DFT results

monoclinic HfO2, S atom occupying an O lattice site, on O bonded to 3 Hf at 2.08 Å on average, magnetization 0 μB per cell at charge 0 and 1 μB per cell at charge -1 | HISS (remark: this method missed its lab check) | transition level above valence band (0/-1) 6.35 eV | transition level below conduction band (0/-1) 0.23 eV
monoclinic InAl7N8 (Cm), As interstitial, ordered phase of the alloy | DD-RSH-CAM (remark: a lower state may be missing; the guest may have taken a host atom's site; an unsure finite-size correction; this method missed its lab check) | transition level above valence band (+5/+3) 1.95 eV | transition level below conduction band (+5/+3) 3.28 eV
alpha-GeSe (Pnma), Ta atom occupying a Ge lattice site | r2SCAN+rVV10 with HSE06 band edges (remark: spin-orbit coupling matters here, and is left out; less sure for a partly filled d or f shell; a charge may not be stable) | transition level above valence band (-1/-2) 1.23 eV | transition level below conduction band (-1/-2) 0.12 eV
monoclinic Ga2O3, N atom occupying an O lattice site, on O bonded to 3 Ga at 1.91 Å on average, magnetization 1 μB per cell at charge +4 and 0 μB per cell at charge +3 | r2SCAN (remark: it has rearranged away from the named sites; the same atoms are lower as another defect; one charge is never the lowest (negative U); the spin is unsure; this method missed its lab check) | transition level above valence band (+4/+3) 0.19 eV | transition level below conduction band (+4/+3) 2.83 eV
4H-SiC (P63mc), pair made of a H interstitial and a N interstitial, total magnetization (μB): 1 for q = +1, 0 for q = 0 | DD-r2SCAN | transition level above valence band (+1/0) 0.76 eV | transition level below conduction band (+1/0) 2.74 eV
Bi-for-B substitution in a suspended h-BN monolayer | r2SCAN+rVV10 (remark: such values missed their lab check) | transition level above valence band (0/-1) 4.69 eV | transition level relative to the vacuum level (0/-1) -1.35 eV
corundum (Al2O3), pair made of a Ge atom occupying an Al lattice site and a H interstitial, most stable geometry for each charge state | r2SCAN (remark: not checked against measurements) | transition level above valence band (0/-1) 4.94 eV | pressure coefficient of the transition level's height above the valence band (0/-1) 37 meV/GPa | pressure coefficient of the transition level's depth below the conduction band (0/-1) 13 meV/GPa
wurtzite ZnO, Sn atom occupying a Zn lattice site | r2SCAN with HSE06 band edges + a hydrogenic model with r2SCAN's band mass (remark: the host's gap may be too narrow) | transition level above valence band (+2/+1) 2.41 eV | transition level below conduction band (+2/+1) 0.13 eV
molybdenum interstitial in amorphous SiOCN with 11% hydrogen, lowest-energy site per supercell, averaged over supercells | r2SCAN (remark: not checked against measurements; the glass is a bond-switching model; inside a band) | transition level above valence band (+3/+2) -0.26 eV
periclase (MgO), S atom occupying an O lattice site, most stable geometry for each charge state | HSE06 (remark: not checked against measurements) | transition level above valence band (+2/+1) 0.46 eV | pressure coefficient of the transition level's height above the valence band (+2/+1) -32 meV/GPa | pressure coefficient of the transition level's depth below the conduction band (+2/+1) 96 meV/GPa
Pb on Sn's site in free-standing monolayer 1T-SnS2 | r2SCAN+rVV10+SOC (remark: one charge is never the lowest in HSE06 (negative U); such values missed their lab check) | transition level above valence band (+2/+1) 0.07 eV | transition level below conduction band (+2/+1) 1.88 eV | transition level relative to the vacuum level (+2/+1) -7.04 eV | transition level above valence band (+1/0) -0.71 eV | transition level below conduction band (+1/0) 2.67 eV | transition level relative to the vacuum level (+1/0) -7.82 eV
rhombohedral ZnInGaO4 (R3m), Pt atom occupying an In lattice site | r2SCAN with HSE06 band edges + a polaron self-interaction correction (remark: spin-orbit coupling matters here, and is left out; less sure for a partly filled d or f shell; the host's gap may be too narrow) | transition level above valence band (+1/0) 2.65 eV | transition level below conduction band (+1/0) 0.37 eV